Computed values

| formula | symmetry | case | functional | remark | result |
|---|---|---|---|---|---|
| Ti(OMe)4 adsorbed on Ir(111), with a quarter layer of O in fcc hollows (2×2) | - | coverage 0.98 per nm², intact | vdW-DF2 | not checked against measurements; counts from the monomer, though the vapour can be largely dimers; a bond of the surface opens | adsorption energy (negative if bound) -1.27 eV |
| wurtzite gallium nitride | - | Ca substitutional on Ga complexed with a Li substitutional on Ga, charge -2, Cs symmetry, local vibrational mode: the 3rd highest of 5 found about its light atoms, in a phonon gap | r2SCAN | its lab check passed, but had no case like this; the defect has a further local mode, which wasn't calculated; further local modes may be missing | harmonic wavenumber 417 1/cm; harmonic mode frequency ω (defect Li as ⁶Li instead of ⁷Li) 424 1/cm |
| the gas-phase dissociative electron attachment e⁻ + TiCl3(OSiH3) → TiCl2(OSiH3) + Cl⁻ | - | - | r2SCAN-D4//ωB97X-D3(BJ) | not checked against measurements | thermochemical threshold at 0 K 0.70 eV |
| CH₃C(CH₂)NH* → CH₃C(CH₂)N* + H* on Ni/Si-terminated NiSi(111) | - | - | harmonic transition-state theory on r2SCAN+rVV10//rev-vdW-DF2 | the same calculation in rev-vdW-DF2 missed its lab check on barriers | decadic logarithm of the forward rate coefficient in s⁻¹ at 200 °C -1.3; decadic logarithm of the forward rate coefficient in s⁻¹ at 300 °C 1.2; decadic logarithm of the forward rate coefficient in s⁻¹ at 400 °C 3.0; base-10 logarithm of the per-site reverse rate constant in s⁻¹ at 300 °C and unit coverages -0.8 |
| the reaction Al(N(CH3)2)2Br* → Al(N(CH3)2)Br* + N(CH3)2* on Al-terminated γ-TiAl(110) | - | - | harmonic transition-state theory on rev-vdW-DF2 | this method missed its lab check on barriers | decadic logarithm of the forward rate coefficient in s⁻¹ at 200 °C 5.0; decadic logarithm of the forward rate coefficient in s⁻¹ at 300 °C 6.5; decadic logarithm of the forward rate coefficient in s⁻¹ at 400 °C 7.5; base-10 logarithm of the per-site reverse rate constant in s⁻¹ at 300 °C and unit coverages 6.3; base-10 logarithm of the reactive sticking coefficient at 300 °C 0.0 |
| In/Ta co-substituted HfO₂ (monoclinic, P21/c) with cation fractions of 6.25% and 6.25%, respectively | - | zero stress, one Hf₂₈In₂Ta₂O₆₄ special quasirandom structure (SQS) | r2SCAN | - | ε_r^S (static, mean) 18.2; smallest principal component of the clamped static dielectric tensor 14.9; intermediate principal static dielectric constant (strain-clamped) 19.0; ε_max^S (static, largest principal value) 20.7 |
| Ru (ruthenium) | P6₃/mmc, #194 | unsupported (112̄0) film with a thickness of 1.76 nm, made, thickness of 13 atomic planes | RPBE on rescaled r2SCAN geometries | functionals differ widely on its moments | highest atom-resolved magnetic moment 0.47 μB; minimum local magnetic moment (negative if antiparallel to the largest) -0.01 μB; sum of local magnetic moments per 26-atom cell 1.88 μB |
| gaseous NH⁺ | - | doublet, cation of: imidogen | r2SCAN-D4//ωB97X-D3(BJ) | a ground state's spin is unsure | electronic energy difference E(quartet) − E(doublet) -0.21 eV |
| clean c-TaN(100) with a distorted structure | - | O atom (in OH; bonded to H, and to Ta of the surface) of reacted H2O (split into OH (on Ta) and H (on N)), surface concentration Γ = 0.65 nm⁻² | r2SCAN on r2SCAN+rVV10 geometries | the thin slab distorts; the surface is metastable, as it has a lower form; other products may be lower | atoms-in-molecules (AIM) charge on O in the ground state -1.20 e; QTAIM charge of O in the presence of the core hole, including the hole's charge -0.79 e; extra electrons in the adsorbate's Bader volumes with the core hole relative to the ground state (overestimate of charge transfer) 0.44 |
| single hydrogen atom at an oxygen vacancy site in amorphous In-Ga-Zn oxide, cation ratio In:Ga:Zn = 1:3:2 | - | one H–Ga bond (1.64 Å) and one H–Zn bond (2.02 Å), first O neighbour of H at 2.68 Å, defect in the 0 charge state | r2SCAN | a learned potential made the glass | net Bader charge of H -0.45 e |
| Mg₄Ir₇As₆ | Im3̄m, #229 | DFT-r2SCAN optimised crystal structure | PBEsol | - | Sharvin conductance per unit area through the (001) plane 0.291 ×10¹⁵ S/m²; Sharvin conductance per unit area through the (110) plane 0.310 ×10¹⁵ S/m²; Sharvin conductance per unit area through the (111) plane 0.320 ×10¹⁵ S/m² |
| alpha-alumina | - | C substitutional on O complexed with a C substitutional on O, charge -1, C1 symmetry, atom: the other of the defect's two C, with 1 C and 4 Al as neighbours | r2SCAN | - | highest local vibrational mode (LVM) frequency with only this atom allowed to move 908 1/cm; Einstein wavenumber along the intermediate principal axis (all other atoms fixed) 752 1/cm; lowest vibrational wavenumber from the single-atom partial Hessian (all other atoms frozen) 597 1/cm |
| amorphous In-Zn oxide (In:Zn = 5:1) | - | In atom (neighbours O at 2.10, 2.12, 2.15, 2.18 and 2.22 Å; nearest metal In at 3.20 Å; 3.93 Å from the defect) at an O vacancy (charge +1; the missing O was bonded to 3 In; nearest metals In at 2.1 Å, In at 2.5 Å, In at 2.6 Å, In at 3.1 Å and In at 3.3 Å) | r2SCAN | not checked against measurements; a learned potential made the glass; it may ionize in a larger cell; this method's Ga and In couplings were 30 to 70% too small in two measured radicals; the isotropic part lacks core polarization; this form is never the stable one in HSE06 | A_iso(¹¹⁵In) 143 MHz; A_min(¹¹⁵In) (hyperfine principal value of smallest magnitude) 142 MHz; A_mid(¹¹⁵In) (hyperfine principal value of intermediate magnitude) 142 MHz; ¹¹⁵In A-tensor principal value (largest by absolute value) 144 MHz |
| amorphous In-Ga-Zn oxide (In:Ga:Zn = 2:3:1) | - | Ga atom (with a share of the trapped electrons; neighbours O at 1.83, 1.87 and 1.90 Å; nearest metal Ga at 2.59 Å; 1.48 Å from the defect) at an O vacancy (charge 0; the missing O was bonded to 1 In and 2 Ga; nearest metals Ga at 1.5 Å, Ga at 1.5 Å, In at 2.3 Å, Ga at 2.7 Å and Ga at 3.5 Å) | r2SCAN ΔSCF | not checked against measurements; a learned potential made the glass | gallium 2p core-level binding energy minus its mean value in the film without defects -0.38 eV |
| hydrogen interstitial close to the amorphous Al₂O₃/amorphous InGaZnO₄ interface | - | within amorphous Al₂O₃, 5.2 Å off interface 2, attached to 1 O in charge state q = +1, to 3 Al in charge state q = -1 | HISS | one site in one model; shallow levels aren't counted | stable charge state q for any E_F in the a-InGaZnO₄ gap 1 e |
| β-Si3N4(0001) with 6.0 NH2 and 6.0 NH per nm² | - | band of the scissor of NH2 bonded to Si (5 modes per cell) at the reacting site before the step N-H* + Hf(NEtMe)4 → N-Hf(NEtMe)3* + HNEtMe, 1.5 nm² cell | r2SCAN+rVV10 | such values missed their lab check in r2SCAN+rVV10 | intensity-weighted ⟨ν̃_harm⟩ 1532 1/cm; ω_harm (D in place of H) 1147 1/cm |
| a single Ir adatom on monolayer 1T-PtSe2 | - | unreacted with the surface | HSE06+D3(BJ)//r2SCAN+rVV10 | the same calculation in r2SCAN+rVV10 missed its lab check; rests on an intact structure that is metastable against reacting with the surface | E_b = E_slab + E_atom − E_slab+atom 2.56 eV |
| polar orthorhombic (Pca21) ZrO2 with Y on 18.8% of the cation sites and compensating vacancies on 4.69% of the O sites | - | stress-free, one quasi-random Zr26Y6O61 cell, single domain, axis 1 the long one and 3 along the polarization as counted from fluorite | r2SCAN+rVV10 | not checked against measurements; the polar phase is strongly distorted; a more distorted form of the stress-free polar phase is lower | piezoelectric constant e33 -0.05 C/m²; piezoelectric constant e31 0.98 C/m²; piezoelectric constant e32 -0.23 C/m²; piezoelectric constant e15 0.23 C/m²; piezoelectric constant e24 0.83 C/m² |
| SOCl2 adsorbed on bare Cu(111) | - | coverage 1.14 per nm², reacted: split into SO (on Cu) and 2 × Cl (on Cu), 2 S-Cl bonds opened | r2SCAN+rVV10 | this method missed its lab check | E_ads for reactive adsorption from the gas phase (negative if exothermic) -4.45 eV |
| Si(100)-(2×1), with one Cl on each dimer atom | - | etch step (*Si)2(*SiCl)Si• + IF5(g) → (*Si)2(*SiCl)SiF + IF4(g) (the dangling bond taking F from IF5), 1.18 nm² cell | HSE06-D3(BJ)//r2SCAN+rVV10 with a ωB97M-V cluster correction | r2SCAN+rVV10 missed its lab check on barriers; semilocal DFT tends to lower or remove radicals' barriers | intrinsic activation energy (relative to the adsorbed reactant) 0.36 eV; transition-state energy vs. reactants at infinite separation 0.09 eV |
| a-InGaZnO₄ (cooling rate 3 K/ps) | - | Zn atom (with a share of the trapped electrons; neighbours O at 2.06 and 2.08 Å; nearest metal Zn at 2.53 Å; 1.34 Å from the defect) at an O vacancy holding one H (charge -1; as H on metal; the missing O was bonded to 2 Ga and 2 Zn; nearest metals Zn at 1.3 Å, Zn at 1.6 Å, Ga at 2.3 Å, In at 2.8 Å and Ga at 3.2 Å) | r2SCAN | such values missed their lab check; a learned potential made the glass; it may ionize in a larger cell; metals trap two of the electrons, and in HSE06 such forms are almost never as stable as charge +1; the sign means little, as η is near 1 | C_Q (e²qQ/h) of ⁶⁷Zn 22.9 MHz; asymmetry parameter of the nuclear quadrupole interaction 0.92 |
| zinc-blende indium phosphide | F4̄3m, #216 | Ga substitutional on P, spin-polarized, total moment 0 μB at charge state +4 and 1 μB at charge state +3, not the lowest-energy structure but a metastable one at charge state +3 | r2SCAN | it has rearranged away from the named sites; one charge is never the lowest (negative U); this method missed its lab check | charge-state transition level (4+/3+) referenced to the VBM 0.06 eV; charge-state transition level (4+/3+) under the CBM 0.97 eV |
| the aqueous equilibrium [Ca(H2O)9]²⁺ + H2PO4⁻ ⇌ [Ca(H2PO4)(H2O)7]⁺ + 2 H2O | - | ligand, in any protonation state: phosphate | r2SCAN-D4/SMD//B3LYP-D4 with no outer waters | the same calculation in ωB97M-V/SMD missed its lab check; the method's mean absolute error on like measurements is 8.8 log units | log₁₀ K_bind (25 °C) 6.1 |
| appearance of Cl⁺ from gaseous ZnCl(OH) under electron impact (co-products: Zn(OH) + 2 e⁻) | - | - | PBE0-D3(BJ)//ωB97X-D3(BJ) | not checked against measurements | thermochemical threshold at 0 K 17.39 eV |
| the gas-phase dissociative electron attachment e⁻ + YEtCl2 → YCl2 + C2H5⁻ | - | - | CCSD(T)//ωB97X-D3(BJ) | not checked against measurements | thermochemical threshold at 0 K 3.04 eV |
| CH₃CCC(CH₃)O(ads) on CoSi₂(110) with Co/Si termination | - | - | RPBE//rev-vdW-DF2 | the same calculation in rev-vdW-DF2 missed its lab check on binding energies | harmonic free energy of adsorption at 10 Pa and 200 °C -0.20 eV; harmonic free energy of adsorption at 10 Pa and 300 °C 0.13 eV; harmonic free energy of adsorption at 10 Pa and 400 °C 0.45 eV |
| intermediate in the aqueous cleavage of the Si-N bond of Si(NHSiH3)3-NH2 (a cluster model of silicon nitride) by two HF | - | 3 further explicit waters, etchant at 1 mol/L, its parts already together, associative path; at this point: adduct | ωB97M-V/SMD//B3LYP-D4 | - | Wiberg index of the scissile Si–N bond to the leaving group 0.44; IAO net charge q(Si) of the central atom 1.75 e; leaving N atom charge (IAO) -0.77 e; Wiberg bond index (WBI) for the new Si-F bond 0.43 |
| P-substituted Ge (Fd-3m, dopant site fraction 3.12%, dopant density 1.4×10²¹ cm⁻³) | - | periodically doped with neutral impurities, r2SCAN cell parameters from before doping, excluding SOC, CB edge read at the L point | HSE06 on r2SCAN geometries | this method missed its lab check | rigid-band blue shift of the absorption edge of the undoped host at the same electron density 0.596 eV; optical effective mass of the undoped host in the rigid-band approximation at the same electron concentration 0.203 m_0; unscreened plasma frequency ħω_p (rigid-band model of the undoped host, same electron density) 3.05 eV |
| wurtzite GaN alloyed with Ca and Si at 16.7% and 16.7% of the cation sites, respectively | - | zero pressure, one Ga₃₂Ca₈Si₈N₄₈ SQS, single-domain state | PBEsol | not checked against measurements; functionals disagree widely | piezoelectric constant e33 0.76 C/m² |
| LuSi (lutetium monosilicide) | Cmcm, #63 | vacant Si site | RPBE + defect scattering theory | not checked against measurements | Δρ_0,avg/c in the dilute limit 59.7 μΩ cm per at.% |
| SiO2 | P3121 | α-quartz structure, in tension along [10-1-1], other stresses relaxed | r2SCAN | the indices depend on the axes' setting, which may be turned 180° about c from the usual one | transverse strain perpendicular to the loading direction and to [1̄21̄0] at 1% tensile strain 0.1 %; transverse strain perpendicular to the loading direction and to [1̄21̄0] at 2.5% tensile strain 0.2 %; transverse strain perpendicular to the loading direction and to [1̄21̄0] at 3.8% tensile strain 0.1 %; transverse strain perpendicular to the loading direction and to [1̄21̄0] at 4.4% tensile strain -0.1 %; transverse strain perpendicular to the loading direction and to [1̄21̄0] at 4.7% tensile strain -0.2 % |
| F interstitial in amorphous In-Ga-Zn-O (In:Ga:Zn = 3:1:1) | - | site occupied as fluoride at defect charge -1, In cations 2.20, 2.32 and 2.52 Å from F, electron chemical potential at the CBM, ½F₂ reference state | HSE06 (relaxed in HSE06) | a learned potential made the glass; not checked against measurements; one site in one model | E_f (q = -1) -2.74 eV |